Calculations on wurtzite GaN co-doped with Be (16.7% of cation sites) and Ti (16.7% of cation sites) (stress-free, single Ga32Be8Ti8N48 special quasirandom structure, collective polarization reversal through the hexagonal-BN-like intermediate) with LDA (remark: the same calculation in r2SCAN+rVV10 missed its lab check; real films switch at far lower fields) yield a forward intrinsic coercive field (maximum-slope estimate from the switching path) of 24.9 MV/cm and an E_c,int from the path's maximum slope, backward direction of 25.0 MV/cm.